## Al2 I2 P2 Zn1 (space group Fmm2), C2-type order, 100% pairs of dissimilar atoms
HSE06 results
remark: doubtful: it includes the strain energy of another functional's geometry
relative energy taking the C2 atomic ordering with 50% unlike-species pairs as zero: -11.69 meV atom⁻¹

## Cd2 Hg1 Mg2 Te6 Zn1 (space group P1)
PBE+D3 results
remark: doubtful: it includes the strain energy of another functional's geometry
relative energy taking the C2 atomic ordering with 50% unlike-species pairs as zero: 0.273 meV atom⁻¹